Simulation summary

Formula	Space group	Method	Distance to the next valence band [eV]
Y2Pt2O7	Fd-3m	DFT (r2SCAN)	0.00
SrIn2O4	Fd-3m	DFT (r2SCAN)	0.00
ScWN3	P21/m	DFT (r2SCAN)	0.13
CsSrScBr6	P-31c	r2SCAN+rVV10	0.00
Fr2BiInI6	Fm-3m	r2SCAN+rVV10	2.11
Cs2ReOCl5	I4mm	r2SCAN+rVV10	1.88
PbAl2Si2O8	C2/c	DFT (r2SCAN)	0.00
C40 chromium disilicide	-	DFT (r2SCAN)	0.50
KZnScCl6	P-31c	r2SCAN+rVV10	0.00
MgZn2F6	P4_2/mnm	DFT (r2SCAN)	0.00
Ga2TeSeS	Cc	r2SCAN+rVV10	0.93
Sr3ZrF10	Cmcm	DFT (r2SCAN)	0.05
AgAuSe	Cmcm	DFT (r2SCAN)	0.70
PbHfS3	Pnma	DFT (r2SCAN)	0.00
AgNbMoO6	P-31c	DFT (r2SCAN)	0.21
CsRbGeSe2S	C2/m	r2SCAN+rVV10	0.01
Rb2Bi2S3F2	C2/m	r2SCAN+rVV10	0.46
TlIr(SO4)2	P-3	DFT (r2SCAN)	0.28
C7H7IO2	P2_1	r2SCAN+rVV10	0.00
AgIn5S8	P-42m	r2SCAN+rVV10	0.00
K2InI3	Immm	r2SCAN+rVV10	1.49
SrCaY4S8	R3m	r2SCAN+rVV10	0.03
cubic zinc fluorozirconate	-	DFT (r2SCAN)	0.00
RbLaCdTe3	Cmcm	r2SCAN+rVV10	0.00